Calculated properties

With r2SCAN-D4//ωB97X-D3(BJ), we obtain for the gas-phase abstraction Ni(EtCp)2 + OH → Ni(cyclo[C(CH2CH2)CHCHCHCH])(EtCp) + H2O (remark: the same calculation in ωB97M-V missed its lab check on transition metals' reaction enthalpies) an enthalpy change of the reaction at 298 K of -109.1 kJ/mol. Calculations on an O vacancy near the interface of amorphous Al2O3 on β-Ga2O3(-201) (1.4 Å into the amorphous Al2O3 from interface 1) with r²SCAN (remark: one site in one model; a lower structure may be missing; the same calculation in HSE06 missed its lab check) yield an ε(+2/0) above the β-Ga2O3 valence band maximum of 2.95 eV. With r²SCAN, we obtain for an O atom (bonded to 3 Ga; 3.84 Å from the defect) at an O vacancy (charge +2; the missing O was bonded to 1 In, 1 Ga and 1 Zn; nearest metals In at 2.1 Å, Zn at 2.3 Å, Ga at 2.6 Å, Ga at 3.7 Å and Ga at 3.9 Å) in amorphous In-Ga-Zn oxide (In:Ga:Zn = 1:2:1) (remark: not checked against measurements; a learned potential made the glass; without the cell's charged background, about 0.2 eV higher per unit of positive charge; with the core hole its sign may differ) an O 1s binding energy shift in the initial-state approximation, relative to the O mean in the pristine film of 0.13 eV and a defect-induced initial-state shift in the O 1s binding energy of the same atom of -0.04 eV. Calculations on interstitial carbon at the (114)/[1-10] symmetric tilt boundary in WSi2 (C11b structure) (one segregated atom for every 0.82 nm² of boundary) with GGA-PBEsol (remark: not checked against measurements) yield a Rice-Wang change in work of separation per solute atom, solute left in its as-cleaved position (negative if embrittling) of -1.44 eV. With r2SCAN+rVV10//rev-vdW-DF2, we obtain for surface decomposition of CH3CC* to CH2CC* + H* on the Al termination of Ni2Al3(10-11) (remark: the same calculation in rev-vdW-DF2 missed its lab check) an energy barrier for the surface reaction from the adsorbed initial state of 1.24 eV. With harmonic transition-state theory on rev-vdW-DF2, we obtain for the reaction Rh(CH2CHCHCH2)(Cp)* → Rh(CH2CHCCH2)(Cp)* + H* on Rh(211) precovered with 1.7 (Cp) per nm² (surface cell area 1.78 nm²) (remark: this method missed its lab check on clean surfaces' barriers; the layer rearranges into a higher form than its reference, and a lower one may exist; the search may have missed a lower arrangement of the layer; may be too fast, as any rise to the separated fragments isn't counted) a lg(k_fwd/s⁻¹) at 200 °C of 7.3, a lg(k_fwd/s⁻¹) at 300 °C of 8.2, a lg(k_fwd/s⁻¹) at 400 °C of 8.8 and a base-10 logarithm of the reaction probability per incident gas molecule at 300 °C, if not blocked by the layer of 0.0. With RPBE//rev-vdW-DF2, we obtain for the elementary step ZrI4(ads) + AlCl2(ads) → AlCl2I(ads) + ZrI3(ads) on Al-terminated D0_23 ZrAl3(110) an activation barrier from reactants adsorbed at infinite separation of 0.41 eV. Calculations on gaseous POCl (name: chlorooxophosphorus) with binary-encounter-Bethe (BEB) theory on G0W0 levels//ωB97X-D3(BJ) (remark: not checked against measurements) yield a total ionization cross section at an incident electron energy of 100 eV of 7.58 Å², a total ionization cross section at an incident electron energy of 200 eV of 6.05 Å², a total ionization cross section at an incident electron energy of 500 eV of 3.56 Å² and a total ionization cross section at an incident electron energy of 1000 eV of 2.15 Å².